DFT results

compound & space group & system & method & result \\
\hline
MgPbSe$_{2}$ & No. 166 & - & PBEsol & V/N 24.3 Å3/atom \\
TaWMo$_{2}$Si$_{8}$ & No. 119 & - & PBE & V/N 13.9 Å3/atom \\
ordered Cd$_{0.5}$Hg$_{0.5}$S & No. 115 & - & PBE & length of lattice vector a 4.219 Å; lattice constant c 5.944 Å; density 5.920 g/cm3; avg. NN distance r$_{NN}$ 2.574 Å \\
Ti$_{2}$Ta$_{2}$Co$_{5}$Ni & No. 99 & uniaxial [001] strain of -2% & PBEsol & mean density of states in a window of roughly ±0.2 eV centred on E$_{F}$ 1.202 states/eV per atom; spin polarization near E$_{F}$ -8.63 %; maximum local spin moment 0.628 Bohr magnetons; E(ε) − E(0) 1.207 meV atom⁻¹; uniaxial stress σ (positive in tension) 0.971 GPa \\
HfTaAl$_{3}$C$_{4}$ & No. 187 & - & PET-OMat-S (machine-learned potential) & minimum optical phonon frequency ω$_{min}$ at the Γ point (imaginary modes negative) 49.91 cm^-1 \\
ordered Mg$_{0.4}$Cd$_{0.6}$O & No. 119 & - & PBEsol & calculated bandgap energy 0.40 eV \\
ordered CdSe$_{0.5}$Te$_{0.5}$ & No. 115 & - & Stillinger-Weber (force field) & V/N 30.7 Å3/atom \\
SnReS$_{4}$ & No. 187 & - & optB88-vdW & mean density of states in a window of roughly ±0.2 eV centred on E$_{F}$ 0.383 states/eV per atom; elastic stiffness c11 154.7 GPa; elastic stiffness c12 81.72 GPa; elastic stiffness c13 11.96 GPa; elastic stiffness c33 48.51 GPa; elastic stiffness c44 -57.86 GPa \\